Simulation summary

Formula, Space group, Case, Method, Result
rhombohedral SnCdSSe, R3m, "two-dimensional structure, 1 layer", rVV10, cleaving energy 0.37 J m-2
monoclinic Ta3VSe8, C2/m, "two-dimensional structure, 1 layer", PBE+D3(BJ), ΔEf -0.65 eV per atom
brucite MgH2O2, P-3m1, "sheet, 5 layers", PBE+D3(BJ), electron affinity 1.04 eV
orthorhombic iron(II) telluride, Cmme, "In_Fe, under -2.4% of biaxial strain in the (001) plane, 1 in 16", rev-vdW-DF2, "cell length a 5.061 Å; cell length b 5.235 Å; lattice constant c 6.518 Å; doped-site bond distance d_avg, averaged over the 8 nearest neighbours 2.702 Å; change in average atomic volume 1.659 %"